Calculated properties

RPBE gives the (021) orthorhombic MgCr2Pt9 surface (Cmmm) a RPBE adsorption energy of O of 0.36 eV, a ΔE_ads(CO) at the RPBE level of -1.50 eV and a RPBE adsorption energy of O relative to that of CO of 1.86 eV. RPBE gives Ir3In6Te (Fmm2) (remark: +0.63 eV and +0.58 eV on other faces) a RPBE adsorption energy of O of 0.90 eV. RPBE predicts that the (010) surface of Ni5SiBi (Cmcm) has a RPBE adsorption energy of O of 2.30 eV, a ΔE_ads(OH) at the RPBE level of 1.11 eV and a RPBE adsorption energy of O relative to that of OH of 1.20 eV. RPBE predicts that the (0001) rhombohedral Hf35TlSn3GeC28Sb10 surface (R3) (slab: large) (remark: relaxed again to a c axis 8% longer than its try's) has a RPBE adsorption energy of O of 0.68 eV. RPBE predicts that the (211) monoclinic Ni30OsSi9 surface (C2/m) has a RPBE adsorption energy of O of 0.05 eV, a RPBE adsorption energy of N of -0.28 eV and a difference in energy of adsorption (N minus O) at the GGA-RPBE level of -0.33 eV. RPBE predicts that a (010) slab of orthorhombic La4310 (La4Ni3O10) (Cmce) has a RPBE adsorption energy of O of 2.26 eV. RPBE predicts that the (001) monoclinic Cs2Ag2PdTe3 surface (P2_1/m) (remark: relaxed again to a c axis 10% longer than its try's) has a RPBE adsorption energy of O of 1.49 eV. RPBE gives the (100) monoclinic Ba2Pd3PtTl2In2 surface (Pm) a RPBE adsorption energy of O of -0.69 eV, a ΔE_ads(CO) at the RPBE level of -0.99 eV and a RPBE adsorption energy of O relative to that of CO of 0.30 eV. RPBE predicts that a (100) slab of cubic copper(I) phosphide (Cu3P) (I-43d) has a RPBE adsorption energy of O of 0.91 eV. RPBE predicts that the (001) orthorhombic Co5Pt4 surface (Cmcm) (slab: large) has a RPBE adsorption energy of O of 1.64 eV. RPBE gives the (100) monoclinic NaLiRh5CuAu4In20 surface (Cm) a RPBE adsorption energy of O of 0.40 eV, a ΔE_ads(CO) at the RPBE level of -1.23 eV and a RPBE adsorption energy of O relative to that of CO of 1.63 eV. RPBE gives the (112) tetragonal Rh2MnSb surface (I4/mmm) a RPBE adsorption energy of O of 0.67 eV, a ΔE_ads(CO) at the RPBE level of -1.53 eV and a RPBE adsorption energy of O relative to that of CO of 2.21 eV. RPBE gives the (0001) trigonal NiPd2 surface (P-3m1) (slab: large) a RPBE adsorption energy of O of 1.88 eV, a ΔE_ads(OH) at the RPBE level of 1.00 eV and a RPBE adsorption energy of O relative to that of OH of 0.88 eV. RPBE gives the (112) tetragonal Pd3Hg surface (I4/mmm) a RPBE adsorption energy of O of 1.64 eV, a ΔE_ads(OH) at the RPBE level of 0.77 eV and a RPBE adsorption energy of O relative to that of OH of 0.86 eV. RPBE gives the (110) half-Heusler MnRhSb surface a RPBE adsorption energy of O of 0.26 eV, a ΔE_ads(CO) at the RPBE level of -1.43 eV and a RPBE adsorption energy of O relative to that of CO of 1.69 eV. RPBE predicts that the (001) monoclinic Co3Ni2Pt surface (C2/m) (slab: large) has a RPBE adsorption energy of O of 1.23 eV.